adsorbed CHCHCCHCCHCH splitting into adsorbed CHCHCCHC and C<sub>2</sub>H<sub>2</sub> on the η2-CuAl(001) slab (Al/Cu-terminated, axes b < c < a); harmonic transition-state theory on RPBE//rev-vdW-DF2; log₁₀ of the forward rate constant k<sub>f</sub> (s⁻¹) at 200 °C: -10.8; log₁₀ of the forward rate constant k<sub>f</sub> (s⁻¹) at 300 °C: -6.6; log₁₀ of the forward rate constant k<sub>f</sub> (s⁻¹) at 400 °C: -3.7; common logarithm of the rate constant of the back reaction in s⁻¹ per site, at 300 °C and unit coverages: 2.1
reaction MoO2(acac)2* → MoO2(CH3C(O)CC(CH3)O)(acac)* + H* on Mo(110) precovered with 3.4 C2H5 per nm², 1.75 nm² cell, acac: acetylacetonate; harmonic transition-state theory on RPBE//rev-vdW-DF2 (remark: may be too fast, as any rise to the separated fragments isn't counted); log₁₀ of the forward rate constant k<sub>f</sub> (s⁻¹) at 200 °C: 6.8; log₁₀ of the forward rate constant k<sub>f</sub> (s⁻¹) at 300 °C: 7.9; log₁₀ of the forward rate constant k<sub>f</sub> (s⁻¹) at 400 °C: 8.8; base-10 logarithm of the reaction probability per incident gas molecule at 300 °C, if not blocked by the layer: -6.5